Q: What does r2SCAN + SOC give for negative charge carriers (e⁻) in Ba2GeSe4 (space group P21/m)?
A: The absolute Seebeck coefficient S(T = 900 K) at doping level N = 1e+18 cm⁻³ is -633 μV K⁻¹, the absolute Seebeck coefficient S(T = 900 K) at doping level N = 1e+19 cm⁻³ is -436 μV K⁻¹, the absolute Seebeck coefficient S(T = 900 K) at doping level N = 1e+20 cm⁻³ is -245 μV K⁻¹ and the absolute Seebeck coefficient S(T = 900 K) at doping level N = 1e+21 cm⁻³ is -80 μV K⁻¹.

Task: estimate the HSE06 + SOC result for negative charge carriers (e⁻) in KBiP2S6 (space group P21).
Answer: absolute Seebeck coefficient S(T = 900 K) at doping level N = 1e+18 cm⁻³ -719 μV K⁻¹, absolute Seebeck coefficient S(T = 900 K) at doping level N = 1e+19 cm⁻³ -520 μV K⁻¹, absolute Seebeck coefficient S(T = 900 K) at doping level N = 1e+20 cm⁻³ -321 μV K⁻¹ and absolute Seebeck coefficient S(T = 900 K) at doping level N = 1e+21 cm⁻³ -116 μV K⁻¹

Q: What does r2SCAN + SOC give for negative charge carriers (e⁻) in lanthanum stannate (space group Fd-3m)?
A: The absolute Seebeck coefficient S(T = 900 K) at doping level N = 1e+18 cm⁻³ is -507 μV K⁻¹, the absolute Seebeck coefficient S(T = 900 K) at doping level N = 1e+19 cm⁻³ is -311 μV K⁻¹ and the absolute Seebeck coefficient S(T = 900 K) at doping level N = 1e+20 cm⁻³ is -135 μV K⁻¹.

Q: What does HSE06 + SOC give for positive charge carriers (holes) in Na3Sn2ClF6 (space group R-3c)?
A: The absolute Seebeck coefficient S(T = 900 K) at doping level N = 1e+18 cm⁻³ is 771 μV K⁻¹, the absolute Seebeck coefficient S(T = 900 K) at doping level N = 1e+19 cm⁻³ is 572 μV K⁻¹, the absolute Seebeck coefficient S(T = 900 K) at doping level N = 1e+20 cm⁻³ is 374 μV K⁻¹ and the absolute Seebeck coefficient S(T = 900 K) at doping level N = 1e+21 cm⁻³ is 174 μV K⁻¹.

Q: What does r2SCAN + SOC give for negative charge carriers (e⁻) in Pd2GeO6 (space group C2/m)?
A: The absolute Seebeck coefficient S(T = 900 K) at doping level N = 1e+18 cm⁻³ is -724 μV K⁻¹, the absolute Seebeck coefficient S(T = 900 K) at doping level N = 1e+19 cm⁻³ is -527 μV K⁻¹, the absolute Seebeck coefficient S(T = 900 K) at doping level N = 1e+20 cm⁻³ is -335 μV K⁻¹ and the absolute Seebeck coefficient S(T = 900 K) at doping level N = 1e+21 cm⁻³ is -174 μV K⁻¹.

Task: estimate the r2SCAN + SOC result for negative charge carriers (e⁻) in barium bismuth oxide Ba8Bi4O17 (space group P1) (remark: The undoped crystal's own electrons and holes change the coefficient by 10 μV/K or more up to 10¹⁸ per cm³ at 900 K, and the second set's often at heavier doping and lower temperature too. Those values hang on the gap, and on giving electrons and holes the same relaxation time. r2SCAN usually makes a gap too narrow. HSE06 gives these bands a gap of 1.60 eV).
Answer: absolute Seebeck coefficient S(T = 900 K) at doping level N = 1e+18 cm⁻³ -608 μV K⁻¹, absolute Seebeck coefficient S(T = 900 K) at doping level N = 1e+19 cm⁻³ -424 μV K⁻¹, absolute Seebeck coefficient S(T = 900 K) at doping level N = 1e+20 cm⁻³ -229 μV K⁻¹ and absolute Seebeck coefficient S(T = 900 K) at doping level N = 1e+21 cm⁻³ -42 μV K⁻¹

Q: What does r2SCAN + SOC give for positive charge carriers (holes) in Ag2GeTe2S (space group Cmc21) (remark: The undoped crystal's own electrons and holes change the coefficient by 10 μV/K or more up to 10¹⁸ per cm³ at 300 K, up to 10¹⁹ at 600 K and up to 10²⁰ at 900 K, and the second set's often at heavier doping and lower temperature too. Those values, of which some even have their sign reversed, hang on the gap, and on giving electrons and holes the same relaxation time. r2SCAN usually makes a gap too narrow. HSE06 gives these bands a gap of 0.62 eV)?
A: The absolute Seebeck coefficient S(T = 900 K) at doping level N = 1e+18 cm⁻³ is -50 μV K⁻¹, the absolute Seebeck coefficient S(T = 900 K) at doping level N = 1e+19 cm⁻³ is 3 μV K⁻¹, the absolute Seebeck coefficient S(T = 900 K) at doping level N = 1e+20 cm⁻³ is 236 μV K⁻¹ and the absolute Seebeck coefficient S(T = 900 K) at doping level N = 1e+21 cm⁻³ is 123 μV K⁻¹.

Task: estimate the r2SCAN + SOC result for positive charge carriers (holes) in Cu2HgSiTe3Se (space group Cm) (remark: The undoped crystal's own electrons and holes change the coefficient by 10 μV/K or more up to 10¹⁸ per cm³ at 300 K, up to 10¹⁹ at 600 K and up to 10²⁰ at 900 K, and the second set's often at heavier doping and lower temperature too. Those values, of which some even have their sign reversed, hang on the gap, and on giving electrons and holes the same relaxation time. r2SCAN usually makes a gap too narrow. HSE06 gives these bands a gap of 0.59 eV).
Answer: absolute Seebeck coefficient S(T = 900 K) at doping level N = 1e+18 cm⁻³ -60 μV K⁻¹, absolute Seebeck coefficient S(T = 900 K) at doping level N = 1e+19 cm⁻³ -8 μV K⁻¹, absolute Seebeck coefficient S(T = 900 K) at doping level N = 1e+20 cm⁻³ 195 μV K⁻¹ and absolute Seebeck coefficient S(T = 900 K) at doping level N = 1e+21 cm⁻³ 119 μV K⁻¹

Task: estimate the r2SCAN + SOC result for positive charge carriers (holes) in CaAlO(BO3) (space group Ccc2) (remark: The holes are so heavy that they may hop rather than move in bands, which the calculation assumes).
Answer: absolute Seebeck coefficient S(T = 900 K) at doping level N = 1e+18 cm⁻³ 874 μV K⁻¹, absolute Seebeck coefficient S(T = 900 K) at doping level N = 1e+19 cm⁻³ 675 μV K⁻¹, absolute Seebeck coefficient S(T = 900 K) at doping level N = 1e+20 cm⁻³ 477 μV K⁻¹ and absolute Seebeck coefficient S(T = 900 K) at doping level N = 1e+21 cm⁻³ 282 μV K⁻¹

Task: estimate the HSE06 + SOC result for negative charge carriers (e⁻) in sulvanite Cu3NbTe4 (space group P-43m).
Answer: absolute Seebeck coefficient S(T = 900 K) at doping level N = 1e+18 cm⁻³ -739 μV K⁻¹, absolute Seebeck coefficient S(T = 900 K) at doping level N = 1e+19 cm⁻³ -544 μV K⁻¹, absolute Seebeck coefficient S(T = 900 K) at doping level N = 1e+20 cm⁻³ -347 μV K⁻¹ and absolute Seebeck coefficient S(T = 900 K) at doping level N = 1e+21 cm⁻³ -161 μV K⁻¹

Q: What does r2SCAN + SOC give for negative charge carriers (e⁻) in La2(CN2)NCl (space group Cmmm)?
A: The absolute Seebeck coefficient S(T = 900 K) at doping level N = 1e+18 cm⁻³ is -681 μV K⁻¹, the absolute Seebeck coefficient S(T = 900 K) at doping level N = 1e+19 cm⁻³ is -483 μV K⁻¹, the absolute Seebeck coefficient S(T = 900 K) at doping level N = 1e+20 cm⁻³ is -290 μV K⁻¹ and the absolute Seebeck coefficient S(T = 900 K) at doping level N = 1e+21 cm⁻³ is -114 μV K⁻¹.

Q: What does r2SCAN + SOC give for positive charge carriers (holes) in hafnium tin oxide HfSnO4 (space group I41md)?
A: The absolute Seebeck coefficient S(T = 900 K) at doping level N = 1e+18 cm⁻³ is 717 μV K⁻¹, the absolute Seebeck coefficient S(T = 900 K) at doping level N = 1e+19 cm⁻³ is 519 μV K⁻¹, the absolute Seebeck coefficient S(T = 900 K) at doping level N = 1e+20 cm⁻³ is 323 μV K⁻¹ and the absolute Seebeck coefficient S(T = 900 K) at doping level N = 1e+21 cm⁻³ is 147 μV K⁻¹.

Q: What does r2SCAN + SOC give for negative charge carriers (e⁻) in SnN2S2 (space group C2/m)?
A: The absolute Seebeck coefficient S(T = 900 K) at doping level N = 1e+18 cm⁻³ is -696 μV K⁻¹, the absolute Seebeck coefficient S(T = 900 K) at doping level N = 1e+19 cm⁻³ is -498 μV K⁻¹, the absolute Seebeck coefficient S(T = 900 K) at doping level N = 1e+20 cm⁻³ is -300 μV K⁻¹ and the absolute Seebeck coefficient S(T = 900 K) at doping level N = 1e+21 cm⁻³ is -107 μV K⁻¹.

Q: What does r2SCAN + SOC give for negative charge carriers (e⁻) in rubidium samarium sulfide RbSmS2 (space group R-3m)?
A: The absolute Seebeck coefficient S(T = 900 K) at doping level N = 1e+18 cm⁻³ is -679 μV K⁻¹, the absolute Seebeck coefficient S(T = 900 K) at doping level N = 1e+19 cm⁻³ is -481 μV K⁻¹, the absolute Seebeck coefficient S(T = 900 K) at doping level N = 1e+20 cm⁻³ is -286 μV K⁻¹ and the absolute Seebeck coefficient S(T = 900 K) at doping level N = 1e+21 cm⁻³ is -117 μV K⁻¹.

Task: estimate the HSE06 + SOC result for negative charge carriers (e⁻) in Sr3(BO3)P (space group P63/mmc).
Answer: absolute Seebeck coefficient S(T = 900 K) at doping level N = 1e+18 cm⁻³ -578 μV K⁻¹, absolute Seebeck coefficient S(T = 900 K) at doping level N = 1e+19 cm⁻³ -385 μV K⁻¹, absolute Seebeck coefficient S(T = 900 K) at doping level N = 1e+20 cm⁻³ -227 μV K⁻¹ and absolute Seebeck coefficient S(T = 900 K) at doping level N = 1e+21 cm⁻³ -137 μV K⁻¹

Task: estimate the r2SCAN + SOC result for positive charge carriers (holes) in InB5O8(OH)2 (space group C2) (remark: The holes are so heavy that they may hop rather than move in bands, which the calculation assumes).
Answer: absolute Seebeck coefficient S(T = 900 K) at doping level N = 1e+18 cm⁻³ 866 μV K⁻¹, absolute Seebeck coefficient S(T = 900 K) at doping level N = 1e+19 cm⁻³ 668 μV K⁻¹, absolute Seebeck coefficient S(T = 900 K) at doping level N = 1e+20 cm⁻³ 469 μV K⁻¹ and absolute Seebeck coefficient S(T = 900 K) at doping level N = 1e+21 cm⁻³ 270 μV K⁻¹

Task: estimate the r2SCAN + SOC result for negative charge carriers (e⁻) in barium zirconium titanium oxide Ba4ZrTi3O12 (space group I4mm).
Answer: absolute Seebeck coefficient S(T = 900 K) at doping level N = 1e+18 cm⁻³ -697 μV K⁻¹, absolute Seebeck coefficient S(T = 900 K) at doping level N = 1e+19 cm⁻³ -500 μV K⁻¹, absolute Seebeck coefficient S(T = 900 K) at doping level N = 1e+20 cm⁻³ -307 μV K⁻¹ and absolute Seebeck coefficient S(T = 900 K) at doping level N = 1e+21 cm⁻³ -148 μV K⁻¹

Task: estimate the HSE06 + SOC result for positive charge carriers (holes) in strontium dialuminate (space group C2/c).
Answer: absolute Seebeck coefficient S(T = 900 K) at doping level N = 1e+18 cm⁻³ 732 μV K⁻¹, absolute Seebeck coefficient S(T = 900 K) at doping level N = 1e+19 cm⁻³ 533 μV K⁻¹, absolute Seebeck coefficient S(T = 900 K) at doping level N = 1e+20 cm⁻³ 334 μV K⁻¹ and absolute Seebeck coefficient S(T = 900 K) at doping level N = 1e+21 cm⁻³ 123 μV K⁻¹

Task: estimate the r2SCAN + SOC result for positive charge carriers (holes) in yttrium oxycyanamide (space group P63/mmc).
Answer: absolute Seebeck coefficient S(T = 900 K) at doping level N = 1e+18 cm⁻³ 834 μV K⁻¹, absolute Seebeck coefficient S(T = 900 K) at doping level N = 1e+19 cm⁻³ 636 μV K⁻¹, absolute Seebeck coefficient S(T = 900 K) at doping level N = 1e+20 cm⁻³ 438 μV K⁻¹ and absolute Seebeck coefficient S(T = 900 K) at doping level N = 1e+21 cm⁻³ 240 μV K⁻¹

Q: What does HSE06 + SOC give for positive charge carriers (holes) in SnP2S6 (space group R3)?
A: The absolute Seebeck coefficient S(T = 900 K) at doping level N = 1e+18 cm⁻³ is 790 μV K⁻¹, the absolute Seebeck coefficient S(T = 900 K) at doping level N = 1e+19 cm⁻³ is 592 μV K⁻¹, the absolute Seebeck coefficient S(T = 900 K) at doping level N = 1e+20 cm⁻³ is 394 μV K⁻¹ and the absolute Seebeck coefficient S(T = 900 K) at doping level N = 1e+21 cm⁻³ is 202 μV K⁻¹.

Task: estimate the HSE06 + SOC result for negative charge carriers (e⁻) in PtSi3P2 (space group P1).
Answer: absolute Seebeck coefficient S(T = 900 K) at doping level N = 1e+18 cm⁻³ -546 μV K⁻¹, absolute Seebeck coefficient S(T = 900 K) at doping level N = 1e+19 cm⁻³ -361 μV K⁻¹, absolute Seebeck coefficient S(T = 900 K) at doping level N = 1e+20 cm⁻³ -198 μV K⁻¹ and absolute Seebeck coefficient S(T = 900 K) at doping level N = 1e+21 cm⁻³ -101 μV K⁻¹

Task: estimate the r2SCAN + SOC result for holes in NiSi3P4 (space group I-42m) (remark: The undoped crystal's own electrons and holes change the coefficient by 10 μV/K or more up to 10¹⁹ per cm³ at 600 K and up to 10²⁰ at 900 K, and the second set's often at heavier doping and lower temperature too. Those values hang on the gap, and on giving electrons and holes the same relaxation time. r2SCAN usually makes a gap too narrow. HSE06 gives these bands a gap of 0.90 eV).
Answer: absolute Seebeck coefficient S(T = 900 K) at doping level N = 1e+18 cm⁻³ 25 μV K⁻¹, absolute Seebeck coefficient S(T = 900 K) at doping level N = 1e+19 cm⁻³ 141 μV K⁻¹, absolute Seebeck coefficient S(T = 900 K) at doping level N = 1e+20 cm⁻³ 307 μV K⁻¹ and absolute Seebeck coefficient S(T = 900 K) at doping level N = 1e+21 cm⁻³ 159 μV K⁻¹

Task: estimate the HSE06 + SOC result for holes in Sr6Te3SeS2 (space group C2/m).
Answer: absolute Seebeck coefficient S(T = 900 K) at doping level N = 1e+18 cm⁻³ 584 μV K⁻¹, absolute Seebeck coefficient S(T = 900 K) at doping level N = 1e+19 cm⁻³ 388 μV K⁻¹, absolute Seebeck coefficient S(T = 900 K) at doping level N = 1e+20 cm⁻³ 208 μV K⁻¹ and absolute Seebeck coefficient S(T = 900 K) at doping level N = 1e+21 cm⁻³ 90 μV K⁻¹

Task: estimate the HSE06 + SOC result for positive charge carriers (holes) in barium scandium indium sulfide Ba2ScInS5 (space group Cmc21).
Answer: absolute Seebeck coefficient S(T = 900 K) at doping level N = 1e+18 cm⁻³ 750 μV K⁻¹, absolute Seebeck coefficient S(T = 900 K) at doping level N = 1e+19 cm⁻³ 552 μV K⁻¹, absolute Seebeck coefficient S(T = 900 K) at doping level N = 1e+20 cm⁻³ 356 μV K⁻¹ and absolute Seebeck coefficient S(T = 900 K) at doping level N = 1e+21 cm⁻³ 176 μV K⁻¹